formula	space group	case	functional	remark	result
Al2O3 on cation-terminated In0.5Ga0.5As(001)	-	Ga dangling bond (backed by two As and one O) with added F (charge 0; at the interface; nearest its centre are F at 0.9 Å, Ga at 0.9 Å and O at 2.4 Å) in a stack	PBEsol on HSE06 geometries	atoms' shifts narrowly missed their lab check; one small model of the interface; the alloy is an ordered stand-in	defect-induced initial-state In 3d core-level shift for one atom 4.1 Å from the defect center -0.02 eV; defect-induced initial-state O 1s core-level shift for one atom 4.1 Å from the defect center -0.07 eV; defect-induced initial-state O 1s core-level shift for one atom 4.5 Å from the defect center -0.06 eV; defect-induced initial-state In 3d core-level shift for one atom 4.6 Å from the defect center 0.04 eV; defect-induced initial-state Al 2p core-level shift for one atom 4.6 Å from the defect center -0.21 eV; defect-induced initial-state Ga 2p core-level shift for one atom 4.7 Å from the defect center 0.09 eV
diamond cubic Si	Fd-3m	Zn–Te defect pair (Zn_{Si}–Te_{Si}), charge +1, spin 1/2, about Cs symmetry, nucleus: Zn with 3 Si at 2.32 to 2.39 Å and 1 Te at 2.69 Å, part of the defect, 2.39 Å from the atom with the most spin	PBEsol on HSE06 geometries	probably depends on the cell's size; the isotropic part lacks core polarization	isotropic hyperfine coupling constant of ⁶⁷Zn -4.99 MHz; ⁶⁷Zn anisotropic hyperfine constant b (A∥ = a + 2b) 6.25 MHz
zinc blende BN	-	interstitial As (As_{i}), charge state -1	r2SCAN + T-matrix	not checked against measurements; the defect's scattering is probably a little low; a charged defect's resonance can depend on the cell's size	minimum resonant phonon-scattering frequency, sharp or broad, from the phase shifts δ(ω) 7.9 THz
C2H5 on Rh(111) with 9.9 preadsorbed F atoms per nm²	-	1.01 nm² surface supercell	rev-vdW-DF2	this method missed its lab check on clean surfaces	E_f (vs. CH4(g), H2(g)) 0.84 eV; shift in adsorption energy vs. the clean surface (positive if weaker) -0.10 eV
Re(0001) + 1.0 Cl nm⁻² (terrace)	-	etch step *ReO3 + *Cl → ReO3Cl(g) (the Re is an adatom, and takes Cl from the terrace), surface unit cell of 1.05 nm²	r2SCAN+rVV10	the saddle covers only part of the step	ZPVE correction to the reaction barrier 0.00 eV
amorphous In-Ga-Zn oxide (In:Ga:Zn = 2:3:1)	-	O atom (bonded to 1 In and 2 Ga; 3.29 Å from the defect) at an O vacancy holding one H (charge +1; as H on metal; the missing O was bonded to 2 In and 2 Ga; nearest metals In at 2.1 Å, Ga at 2.2 Å, Ga at 2.4 Å, In at 2.5 Å and Zn at 2.9 Å)	HSE06 on r2SCAN geometries	such values missed their lab check; a learned potential made the glass	¹⁷O C_Q 5.77 MHz
rutile GeO2	-	Hg substituting for Ge (Hg_{Ge}), lowest-energy configuration for each charge state	HSE	the supercell may bias an open shell's anisotropy; not checked against measurements	change in defect formation energy at -1.5% volumetric strain under hydrostatic deformation, charge state 0 264 meV; change in defect formation energy at +1.5% volumetric strain under hydrostatic deformation, charge state 0 -254 meV; change in defect formation energy at -2% biaxial strain in the (001) plane for charge state 0 369 meV; change in defect formation energy at +2% biaxial strain in the (001) plane for charge state 0 -282 meV; strain-induced shift in formation energy for charge state q = 0, uniaxial stress along [100], ε = -1% 41 meV; strain-induced shift in formation energy for charge state q = 0, uniaxial stress along [100], ε = +1% -48 meV
Ir(acac)(CO)2 adsorbed on Ir(111) precovered with 5.6 NH per nm²	-	1.61 nm² cell, acac: acetylacetonate	rev-vdW-DF2	the layer has a lower arrangement that the search missed; the search may have missed a lower arrangement of the layer	work-function difference between the surface with and without the adsorbate 0.13 eV